First-principles data

At the HSE06 level, Hf_Zr (next to 4 Al, 4 Pd and 4 Zr) in Zr3Pd2Al (No. 123) (1 in every 12 substituted) shows a substitution energy E_sub of 0.17 eV.
At the r2SCAN level, Mg_Al in alpha2-trititanium aluminide (1 in every 6 substituted) shows a substitution energy E_sub of 1.94 eV.
At the PBEsol level, Mo substituting for Fe in FePd3 (P63/mmc) (1 in 6) shows a substitution energy E_sub of -0.05 eV.
At the PBEsol level, W substituting for Ta in TaCrGaC (P-6m2) (1 in 8) shows a substitution energy E_sub of 0.96 eV.
At the LDA level, Sb_P in Ti4CP2N (No. 164) (1 in every 8 substituted) (remark: doubtful: it includes the strain energy of another functional's geometry) shows a substitution energy E_sub of 2.17 eV.
At the MACE-MPA-0 (machine-learned potential) level, Cr_V (14-fold site) in V8W (No. 139) (1 in every 24 substituted) shows a substitution energy E_sub of -0.09 eV.
At the PET-OMat-S (machine-learned potential) level, Se_Br (next to 6 K) in CsK2Br3 (No. 164) (1 in every 12 substituted) shows a substitution energy E_sub of 2.78 eV.
According to PET-MAD-S 1.6 (machine-learned potential), Ti_Nb (6-fold site) in Nb3B2 (No. 127) (1 in every 18 substituted) has a substitution energy E_sub of -0.02 eV.
At the MACE-MPA-0 (machine-learned potential) level, B_Sn in cubic perovskite barium stannate (1 in every 8 substituted) shows a substitution energy E_sub of 0.98 eV.
At the mBEEF level, Si_Ga (10-fold site) in ScIr2Ga4 (No. 166) (1 in every 16 substituted) (remark: doubtful: it includes the strain energy of another functional's geometry) shows a substitution energy E_sub of -0.13 eV.
At the HSE06 level, Y_Pt in fct CoPt (1 in every 16 substituted) shows a substitution energy E_sub of 0.06 eV.
At the r2SCAN level, As_Au in Nb3Au2 (No. 139) (1 in every 10 substituted) shows a substitution energy E_sub of -0.01 eV.